Calculated properties

- GeI3Na (No. 1): r2SCAN+rVV10 crystallographic density Dx 4.39 g cm⁻³, formation energy ΔEcp relative to the most competing phases 42 meV/atom, cohesive energy 2.64 eV atom⁻¹
- H7IrSr (No. 63): r2SCAN+rVV10 crystallographic density Dx 5.47 g cm⁻³, formation energy ΔEcp relative to the most competing phases 14 meV/atom, cohesive energy 3.30 eV atom⁻¹
- CsHgNbTe4 (I-4): DFT (r2SCAN) crystallographic density Dx 5.56 g cm⁻³, formation energy ΔEcp relative to the most competing phases 30 meV/atom, cohesive energy 2.97 eV atom⁻¹
- strontium metaniobate (No. 146): DFT (r2SCAN) crystallographic density Dx 4.93 g cm⁻³, formation energy ΔEcp relative to the most competing phases 76 meV/atom, cohesive energy 6.58 eV atom⁻¹; vs measured: SrNb2O6 (monoclinic, P21/c): density = 5.11 g/cm³ (298 K)